At the ωB97M-V//ωB97X-D3(BJ) level, gas-phase silyl group transfer between TaF<sub>5</sub> and Si<sub>2</sub>H<sub>6</sub> producing Ta(SiH<sub>3</sub>)F<sub>4</sub> and SiH<sub>3</sub>F (remark: not checked against measurements) shows a reaction enthalpy at 298 K of 44.4 kJ/mol, a Gibbs energy of reaction at 100 °C and 1 bar of 36.8 kJ/mol, a Gibbs energy of reaction at 200 °C and 1 bar of 35.3 kJ/mol, a Gibbs energy of reaction at 300 °C and 1 bar of 33.9 kJ/mol and a Gibbs energy of reaction at 400 °C and 1 bar of 32.6 kJ/mol.
At the B2GP-PLYP-D3(BJ)//ωB97X-D3(BJ) level, gaseous Mo(cod)⁺ (quartet, cation of: (1,5-cyclooctadiene)molybdenum) (remark: a ground state's spin is unsure) shows an electronic energy of the doublet relative to the quartet of -0.03 eV.